Computed values

We ran HSE06 on interstitial Mo in α-Al2O3 (net spin 2 μB at charge +2 and 1 μB at charge +1) and found that its mass-weighted displacement ΔQ between the charge states (+2/+1) is 0.97 amu^½ Å and its largest displacement of an atom between the charge states (+2/+1) is 0.07 Å.
When interstitial C next to interstitial O in 4H-SiC in P63mc (net spin 1 μB at charge -1 and 0 μB at charge -2) is calculated with HISS, the mass-weighted displacement ΔQ between the charge states (-1/-2) is 2.94 amu^½ Å and the largest displacement of an atom between the charge states (-1/-2) is 0.45 Å.
We ran r2SCAN on Zr on Si's site next to interstitial O in alpha-quartz SiO2 in P3221 (net spin 1 μB at charge -1 and 0 μB at charge -2, in a metastable form at charge -2) and found that its mass-weighted displacement ΔQ between the charge states (-1/-2) is 12.43 amu^½ Å and its largest displacement of an atom between the charge states (-1/-2) is 2.18 Å.
When the vacancy-Lu pair (V_O–Lu_Hf) in monoclinic HfO2 (on the O site with 3 Hf neighbours at a mean 2.08 Å, net spin 0 μB at charge +1 and 1 μB at charge 0, in a metastable form at charge 0) is calculated with HISS, the mass-weighted displacement ΔQ between the charge states (+1/0) is 3.68 amu^½ Å and the largest displacement of an atom between the charge states (+1/0) is 0.27 Å.
We ran r2SCAN on Mg substituting for Ti in anatase (TiO2) (net spin 2 μB at charge +2 and 1 μB at charge +1) (remark: the same atoms are lower as another defect; one charge would lose its carrier to a band) and found that its mass-weighted displacement ΔQ between the charge states (+2/+1) is 1.88 amu^½ Å and its largest displacement of an atom between the charge states (+2/+1) is 0.13 Å.
We ran HSE06 on La-on-Hf substitutional defect near the amorphous HfO2/amorphous InGaZn4O7 heterointerface (0.8 Å into the amorphous HfO2 from interface 1, at a site bonded to 5 O) (remark: one site in one model; a metastable level; involves a charge at which the stack's own anions bond to each other; this method missed its lab check; includes rebonding) and found that its mass-weighted displacement ΔQ between the charge states (+1/0) is 10.4 amu^½ Å.
When the Si-B pair (Si_N–B_Si) in β-Si3N4 (on the N site with 3 Si neighbours at a mean 1.73 Å, net spin 1 μB at charge -1 and 0 μB at charge -2, in a metastable form at charge -2) is calculated with HISS (remark: one charge is never the lowest (negative U); the same atoms are lower as another defect), the mass-weighted displacement ΔQ between the charge states (-1/-2) is 0.96 amu^½ Å and the largest displacement of an atom between the charge states (-1/-2) is 0.13 Å.
When Mg substituting for Zr in monoclinic ZrO2 (net spin 0 μB at charge 0 and 1 μB at charge -1) is calculated with r2SCAN (remark: one charge is never the lowest (negative U)), the mass-weighted displacement ΔQ between the charge states (0/-1) is 5.28 amu^½ Å and the largest displacement of an atom between the charge states (0/-1) is 0.80 Å.